Computed values

According to PBEsol at r²SCAN's lattice, a B atom occupying a Ga lattice site paired with a Sn atom occupying a Ga lattice site (B_Ga–Sn_Ga) in ZB GaAs (charge state +1, Cs symmetry) has a mean distance from B to 4 As neighbours (for the defect's B, 64-site cell, one k-point) of 2.161 Å.